PBE0-D3(BJ) on r2SCAN+rVV10 geometries gives the reaction La-O + CH3OH → La-OCH3 + H-O of one molecule with one La-O bond in La2O3 with an amorphous structure (avg. over 2 typical bond sites) (remark: the same calculation in r2SCAN+rVV10 missed its lab check on reaction energies; a learned potential made the glass; the search is unsure in glasses with a metal; many such bonds gave no path; at some sites the attacked bond doesn't fully break; at some sites the search may have missed a lower form) an overall reaction energy from the free gas molecule and guest-free glass to the product (negative if downhill) of 0.47 eV.
HSE06-D3(BJ)//r2SCAN+rVV10 gives the etch step (*Ge)3Ge• + BCl3(g) → (*Ge)3GeCl + BCl2(g) (the dangling bond taking Cl from BCl3) on H-covered Ge(111) with one adatom bound to each topmost Ge (lateral cell size: 1.25 nm²) (remark: not checked against measurements) an E(separated products) − E(separated reactants) of 1.24 eV, an energy of the adsorbed products relative to the separated reactants of 0.92 eV and a desorption energy of the gas-phase product of 0.32 eV.